According to DFT-PBEsol, a (10-11) slab of Au3Bi3Sn (around 14 Å in thickness, indices relative to the ordered structure's axes, outermost Bi exchanged for Pb) has a work function of 3.76 eV. According to r2SCAN+D3(BJ)+SOC, an Ag2Au3(110) slab (#83) (18.0-Å-thick slab) has a work function of 4.54 eV. At the DFT-PBEsol level, an AuIn3Zr4(110) slab (#123) (8.8-Å-thick slab) shows a work function of 3.92 eV. At the rev-vdW-DF2 level, a CN3Nb2Ti2(110) slab (#99) (10.8-Å-thick slab) shows a work function of 3.60 eV.